{"formula": "hexagonal LiTcO4·3H2O", "sg": "P6_3mc", "xc": "r2SCAN+rVV10", "max. phonon frequency [1/cm]": 3659, "highest Γ-point LO phonon wavenumber [1/cm]": 3659, "mean phonon frequency [1/cm]": 907, "T_D derived from the average phonon frequency [K]": 1741, "width of the widest forbidden frequency range between phonon bands [1/cm]": 1867, "E_ZPE [meV atom⁻¹]": 168.8}
{"formula": "orthorhombic RbLi6B2O6F", "sg": "Pnma", "xc": "DFT-r2SCAN", "max. phonon frequency [1/cm]": 1396, "highest Γ-point LO phonon wavenumber [1/cm]": 1396, "mean phonon frequency [1/cm]": 474, "T_D derived from the average phonon frequency [K]": 909, "width of the widest forbidden frequency range between phonon bands [1/cm]": 243, "E_ZPE [meV atom⁻¹]": 88.2}
{"formula": "matlockite-type NdOCl", "xc": "DFT-r2SCAN", "max. phonon frequency [1/cm]": 567, "highest Γ-point LO phonon wavenumber [1/cm]": 551, "mean phonon frequency [1/cm]": 239, "T_D derived from the average phonon frequency [K]": 459, "width of the widest forbidden frequency range between phonon bands [1/cm]": 89, "E_ZPE [meV atom⁻¹]": 44.5}
{"formula": "rhombohedral V2Ni2SrO8", "sg": "R-3", "xc": "r2SCAN+U", "max. phonon frequency [1/cm]": 982, "highest Γ-point LO phonon wavenumber [1/cm]": 973, "mean phonon frequency [1/cm]": 375, "T_D derived from the average phonon frequency [K]": 719, "width of the widest forbidden frequency range between phonon bands [1/cm]": 264, "E_ZPE [meV atom⁻¹]": 69.7}